Computed values

Ni7Ag2 [No. 162], neutral nickel-on-silver antisite defect (NiAg), 27-atom simulation cell, Ni-rich chemical potentials by MACE-MPA-0 (machine-learned potential) -> defect formation energy 0.4 eV
La2AlSi [No. 38], neutral native aluminum interstitial (Al_i), 48-atom supercell, referenced to the pure elements by LDA (remark: doubtful: it includes the strain energy of another functional's geometry) -> defect formation energy 1.5 eV
bismuth(III) selenide (Bi2Se3) [No. 2], neutral copper at an interstitial site (Cu_i), 30-atom simulation cell, Bi-rich chemical potentials by PBEsol -> defect formation energy 0.7 eV
TiPt2S2Se4 [P-3m1], neutral Pt-on-Ti antisite, 36-atom cell, from the pure elements by r²SCAN+D3(BJ) -> defect formation energy 3.8 eV
HfNb2B4 [Immm], neutral O interstitial, 35-atom cell, from the pure elements by SevenNet-l3i5 (machine-learned potential) -> defect formation energy 0.1 eV
MgTa3Fe8 [No. 8], neutral oxygen at an interstitial site (O_i), 36-atom supercell, referenced to the pure elements by N12 (remark: doubtful: it includes the strain energy of another functional's geometry) -> defect formation energy -1.6 eV
MnCr2Se4 [No. 2], neutral chromium vacancy defect (VCr), 28-atom supercell, referenced to the pure elements by PET-OMat-S (machine-learned potential) (remark: doubtful) -> defect formation energy 1.3 eV
nickel(II) pyrophosphate (Ni2P2O7) [No. 12], neutral oxygen vacancy defect (VO) (site 1 of 3), 33-atom supercell, referenced to the pure elements by r²SCAN (remark: not the ground state) -> defect formation energy 3.7 eV
Ba2Zn2AsSbF2 [No. 99], neutral zinc vacancy defect (VZn), 32-atom supercell, referenced to the pure elements by MACE-MPA-0+D3(BJ) (machine-learned potential) -> defect formation energy 1.5 eV
Ga6P4SbAs [No. 21], neutral phosphorus-on-gallium antisite defect (PGa) (next to 4 P), 48-atom supercell, referenced to the pure elements by OFR2 (remark: doubtful: it includes the strain energy of another functional's geometry) -> defect formation energy 2.7 eV
CsTiO6I [No. 149], neutral native cesium interstitial (Cs_i), 27-atom supercell, referenced to the pure elements by SevenNet-l3i5 (machine-learned potential) -> defect formation energy -1.6 eV
SiGe [Imm2], neutral Ge vacancy (next to 3 Ge and 1 Si), 32-atom cell, Ge-rich by rVV10 (remark: doubtful: it includes the strain energy of another functional's geometry) -> defect formation energy 2.1 eV
Y4SnPTe2 [P2/m], neutral Sn vacancy, 32-atom cell, from the pure elements by LDA (remark: doubtful: it includes the strain energy of another functional's geometry) -> defect formation energy 2.8 eV
CaLaRh4In2 [P-6m2], neutral Ca vacancy, 32-atom cell, from the pure elements by PBEsol -> defect formation energy 3.7 eV
Pt7Ag5 [No. 12], neutral platinum vacancy defect (VPt) (next to 6 Ag and 6 Pt), 36-atom simulation cell, Ag-rich chemical potentials by HSE06 (remark: doubtful: it includes the strain energy of another functional's geometry) -> defect formation energy 1.7 eV
CaYAgS3 [No. 11], neutral calcium-on-yttrium antisite defect (CaY), 24-atom supercell, referenced to the pure elements by PBEsol -> defect formation energy 1.6 eV